Calculated properties

| compound | space group | method | formation energy [eV/atom] |
|---|---|---|---|
| Ti3CoPd2Ge3 | Amm2 | DFT-PBE | -0.6 |